formula, case, method, remark, initial-state energy relative to the isolated neutral site and gas-phase HCl [eV], "TS energy referenced to the separated reactants, neutral site and gas-phase HCl [eV]", ΔE_FS vs. neutral site + HCl(g) [eV]
near-interface Al-Sn bond in amorphous Al2O3/SnO(001), "0.7 Å into the SnO from interface 1, total charge 0, reaction: Al-Sn + HCl → Al-Cl + H-Sn", RPBE, one path at one site in one model; not checked against measurements, 0.96, 1.97, 1.66